Calculated properties

tetragonal Ca2IrC (P4/mmm, tetragonal) was studied in DFT-r2SCAN, where its minimum Ir–C interatomic distance equals 1.91 angstrom and its minimum Ca–C interatomic distance equals 2.56 angstrom.
rhombohedral SrNiPt2Ga4 (R-3m, rhombohedral) was studied in DFT-r2SCAN, where its minimum Ni–Ga interatomic distance equals 2.55 angstrom, its minimum Pt–Ga interatomic distance equals 2.57 angstrom and its minimum Sr–Ga interatomic distance equals 3.21 angstrom.